Computed values

C interstitial near SiO2 on polar-face 4H-SiC (0.9 Å into the amorphous SiO2 from interface 1, the Si face, (0001), of 4H-SiC against SiO2, bonded to 1 C + 1 O + 1 Si at charge +2, bonded to 1 C + 2 Si at charge -2) was studied in HSE06 (remark: one site in one model; the defect moves or rebonds away from this site; this method missed its lab check), where its ε_vert(-1 → -2) − E_VBM of 4H-SiC equals 3.59 eV, its reorganization energy in the final charge state, q = -1 → -2 equals 0.48 eV, its ε_vert(-2 → -1) − E_VBM of 4H-SiC equals 2.27 eV, its reorganization energy in the final charge state, q = -2 → -1 equals 0.84 eV and its mass-weighted atomic displacement on charge capture or emission, ΔQ (-1/-2) equals 2.0 amu^½ Å.